First-principles data

clean ruthenium (0001) surface, tris(acetylacetonato)ruthenium adsorbed on a full inhibitor layer of butanethiol (bound by BuSH → C4H9S* + ½ H2; 5.7 per nm²), less one molecule per cell,, surface cell area 1.57 nm² by r2SCAN+rVV10 → d(C_mol···H_inh), shortest 2.47 angstrom, h(Ru) of the precursor above the uppermost heavy atom of the unperturbed layer 1.7 angstrom, net charge of the adsorbed molecule by Bader charge analysis -0.21 e
bare TiN(100) slab, Mo(CO)6 adsorbed on a full inhibitor layer of octylphosphonic acid (bound by OctPO3H2 → PC8H18O3* + ½ H2; 5.0 per nm²), surface cell area 1.78 nm² by r2SCAN+rVV10 → d(C_mol···H_inh), shortest 2.65 angstrom, h(Mo) of the precursor above the uppermost heavy atom of the unperturbed layer 2.2 angstrom, net charge of the adsorbed molecule by Bader charge analysis -0.02 e